According to PBE, FePtNi6 in P4/mmm (+2% uniaxial strain along [110]) has a lattice parameter a of 3.645 Å, a lattice parameter c of 7.085 Å, a ρ of 10.64 g/cc, an average nearest-neighbor distance of 2.504 Å, a shortest Fe nearest-neighbour distance of 2.488 Å and a longest Fe bond length in the first coordination shell of 2.603 Å. At the PBEsol level, monoclinic Mg1 N4 Si2 Zn1 in P21 shows a lattice parameter a of 5.253 Å, a b-axis lattice constant of 5.021 Å, a lattice parameter c of 6.348 Å, a ρ of 4.005 g/cc, an average nearest-neighbor distance of 1.820 Å and a β (conventional cell) of 90.03 deg. At the PBE level, tetragonal Ba2 O9 Sr1 Ti3 in P4/mmm ([001] axis strained uniaxially by -1%) shows a lattice parameter a of 4.003 Å, a lattice parameter c of 11.86 Å, a ρ of 5.681 g/cc, an average nearest-neighbor distance of 2.147 Å, a shortest O nearest-neighbour distance of 1.929 Å and a longest O bond length in the first coordination shell of 2.003 Å. At the PBE+D3(BJ) level, W3MoTe8 in Pm shows a lattice parameter a of 6.282 Å, a b-axis lattice constant of 3.487 Å, a lattice parameter c of 13.47 Å, a ρ of 9.388 g/cc, an average nearest-neighbor distance of 2.742 Å and a β (conventional cell) of 90.05 deg.